1. reaction GaCl₂(OH₂)(g) → GaCl₂(g) + H₂O(g): ωB97M-V//ωB97X-D3(BJ) (remark: not checked against measurements) bond dissociation energy D_0 0.60 eV
2. reaction Ni(CO)₂(PH₃)(g) → Ni(CO)(PH₃)(g) + CO(g): PBE0-D3(BJ)//ωB97X-D3(BJ) (remark: not checked against measurements) bond dissociation energy D_0 1.57 eV
3. reaction Sb(SH)₂(g) → Sb(SH)(g) + SH(g): CCSD(T)//ωB97X-D3(BJ) (remark: not checked against measurements) bond dissociation energy D_0 2.38 eV
4. reaction IrH(g) → Ir(g) + H(g): ωB97M-V//ωB97X-D3(BJ) (remark: not checked against measurements; includes a large, rough spin-orbit shift) bond dissociation energy D_0 3.03 eV
5. the gas-phase dissociation InCp → In + Cp: B2GP-PLYP-D3(BJ)//ωB97X-D3(BJ) (remark: not checked against measurements) bond dissociation energy D_0 3.34 eV
6. splitting of a free WFCl molecule into neutral WCl and F fragments: r²SCAN-D4//ωB97X-D3(BJ) (remark: not checked against measurements; includes a large, rough spin-orbit shift; a ground state's spin is unsure) bond dissociation energy D_0 5.66 eV
7. gas-phase dissociation BH2(OtBu) → BH(OtBu) + H: PBE0-D3(BJ)//ωB97X-D3(BJ) (remark: not checked against measurements) bond dissociation energy D_0 4.19 eV
8. gas-phase dissociation CF3C≡CH → CF3CC + H, parent molecule: 3,3,3-trifluoropropyne: r²SCAN-D4//ωB97X-D3(BJ) (remark: not checked against measurements) bond dissociation energy D_0 5.61 eV
9. the gas-phase dissociation CH3CO → CH2=C=O + H, parent molecule: acetyl radical: CCSD(T)//ωB97X-D3(BJ) (remark: not checked against measurements) bond dissociation energy D_0 1.80 eV
10. gas-phase dissociation 4-ClC6H4NH2 → C6H5ClN (SMILES [NH]c1ccc(Cl)cc1) + H, parent molecule: 4-chloroaniline: r²SCAN-D4//ωB97X-D3(BJ) (remark: not checked against measurements) bond dissociation energy D_0 3.67 eV
11. reaction RuI₂(CO)₂(g) → RuI₂(CO)(g) + CO(g): PBE0-D3(BJ)//ωB97X-D3(BJ) (remark: not checked against measurements) bond dissociation energy D_0 1.88 eV
12. splitting of a free HONO molecule into neutral N(OH) and O fragments, parent molecule: nitrous acid: CCSD(T)//ωB97X-D3(BJ) (remark: not checked against measurements) bond dissociation energy D_0 5.44 eV
13. gas-phase dissociation TaCl4(OiPr) → TaCl3(OiPr) + Cl: r²SCAN-D4//ωB97X-D3(BJ) (remark: not checked against measurements) bond dissociation energy D_0 4.03 eV
14. gas-phase dissociation CuCl(C2Me2) → Cu(C2Me2) + Cl, C2Me2: 2-butyne: ωB97M-V//ωB97X-D3(BJ) (remark: not checked against measurements) bond dissociation energy D_0 5.07 eV
15. reaction Ir(CO)₂(NO)(g) → Ir(CO)₂(g) + NO(g): B2GP-PLYP-D3(BJ)//ωB97X-D3(BJ) (remark: not checked against measurements) bond dissociation energy D_0 2.28 eV
16. reaction SiH₂(PH₃)(g) → SiH₂(g) + PH₃(g): PBE0-D3(BJ)//ωB97X-D3(BJ) (remark: not checked against measurements) bond dissociation energy D_0 1.22 eV
17. the gas-phase dissociation SnMe2(OH)2 → SnMe2(OH) + OH: PBE0-D3(BJ)//ωB97X-D3(BJ) (remark: not checked against measurements) bond dissociation energy D_0 3.90 eV
18. (CuH)2(g) → 2 CuH(g): CCSD(T)//ωB97X-D3(BJ) (remark: not checked against measurements) bond dissociation energy D_0 1.38 eV
19. splitting of a free As(O)H₂ molecule into neutral As(O)H and H fragments: B2GP-PLYP-D3(BJ)//ωB97X-D3(BJ) (remark: not checked against measurements) bond dissociation energy D_0 1.41 eV
20. the gas-phase dissociation ReO(OH) → Re(OH) + O: B2GP-PLYP-D3(BJ)//ωB97X-D3(BJ) (remark: not checked against measurements) bond dissociation energy D_0 6.87 eV
21. gas-phase dissociation FeCp(CO) → Fe(CO) + Cp: r²SCAN-D4//ωB97X-D3(BJ) (remark: not checked against measurements; a ground state's spin is unsure) bond dissociation energy D_0 4.03 eV
22. splitting of a free CBr₃ molecule into neutral CBr₂ and Br fragments: r²SCAN-D4//ωB97X-D3(BJ) (remark: not checked against measurements) bond dissociation energy D_0 2.47 eV
23. splitting of a free MoFCl₂ molecule into neutral MoFCl and Cl fragments: r²SCAN-D4//ωB97X-D3(BJ) (remark: not checked against measurements) bond dissociation energy D_0 4.13 eV
24. gas-phase dissociation i-C3F7 → C3F6 + F, parent molecule: heptafluoroisopropyl radical: PBE0-D3(BJ)//ωB97X-D3(BJ) (remark: not checked against measurements) bond dissociation energy D_0 2.88 eV